## NaCuAl2Te4 [I-42m]
HSEsol results
energy of formation: -0.6 eV/atom

## tetragonal Sr<sub>2</sub>FeRuO<sub>6</sub> [I4/mmm]
r²SCAN results
largest atomic moment: 3.74 μB
magnetisation: 0.00 T
lead of parallel spins over the best other order: -106 meV per magnetic atom

## orthorhombic CaLuCuSe<sub>3</sub> [Cmcm]
HSE06 results
net moment: 0.0 μB/atom

## hexagonal La<sub>2</sub>IrSi<sub>3</sub> [P6/mmm]
PBE results
energy of formation: -0.9 eV/atom

## cubic HfMnRh<sub>2</sub> [Fm-3m]
PBEsol results
density: 11.99 g/cm³
states at Fermi level: 0.28 per eV per atom

## cubic LaMgCo<sub>4</sub> [F-43m], transition: Curie
PBE force theorem, mean field results
mean-field Curie temperature by the force theorem: 819 K

## trigonal LiMnCrCl<sub>6</sub> [P312]
r²SCAN results
net moment: 0.0 μB/atom

## HoNi2Ge2 [I4/mmm]
r²SCAN results
density: 9.03 g/cm³
energy above competing phases: -41 meV/atom
states at Fermi level: 0.60 per eV per atom

## tetragonal CsMnTe<sub>2</sub> [I-4m2]
r²SCAN results
density: 4.84 g/cm³
energy above competing phases: 155 meV/atom
cohesive energy: 2.88 eV/atom
states at Fermi level: 0.40 per eV per atom

## cubic Hf<sub>6</sub>Ir<sub>8</sub>Be<sub>8</sub>Si<sub>7</sub> [Fm-3m]
r²SCAN results
density: 12.48 g/cm³
energy above competing phases: 68 meV/atom
cohesive energy: 6.28 eV/atom
states at Fermi level: 0.29 per eV per atom

## orthorhombic W<sub>2</sub>Re<sub>2</sub>Os<sub>2</sub>BeB<sub>2</sub> [Pbcn]
r²SCAN results
calculated band gap: 0.0 eV

## tetragonal NaLi<sub>3</sub>Cl<sub>4</sub> [I-42m]
HSE06 results
calculated least direct gap: 6.89 eV
density: 1.70 g/cm³

## Lu3In [Pm-3m]
r²SCAN results
bulk modulus: 57 GPa

## tetragonal Bi<sub>2</sub>NiFeO<sub>6</sub> [P4mm]
r²SCAN+U results
energy of formation: -1.3 eV/atom

## monoclinic RbP<sub>2</sub>N<sub>3</sub>Se [P2<sub>1</sub>]
r²SCAN+rVV10 results
shear modulus: 22 GPa
Young's modulus: 57 GPa

## orthorhombic Lu<sub>2</sub>HfO<sub>4</sub>S [Cmcm]
r²SCAN results
energy of formation: -3.5 eV/atom